compound, space group, case, functional, remark, result
wurtzite AlN, P63mc, "hafnium–silicon complex (Hf(Al)–Si(Al)), charge +1, spin 1/2, about C1 symmetry, nucleus: Al with 4 N at 1.87 to 1.90 Å, 3.03 Å from the atom with the most spin", HSE06, sensitive to the k-mesh, quadrupole coupling eQVzz/h of ²⁷Al -3.71 MHz; field-gradient asymmetry η 0.81; net spin on the atom (in its Voronoi cell) 0.015 electrons; net s spin on the atom (in its PAW sphere) 0.004 electrons; net d spin on the atom (in its PAW sphere) 0.005 electrons
α-Al2O3, -, "carbon–gallium complex (C(O)–Ga(Al)), charge 0, spin 1, about C1 symmetry, nucleus: Al with 5 O at 1.85 to 1.99 Å and 1 C at 1.94 Å, 1.94 Å from the atom with the most spin", r2SCAN on HSE06 geometries, -, quadrupole coupling eQVzz/h of ²⁷Al -9.44 MHz; net spin on the atom (in its Voronoi cell) 0.031 electrons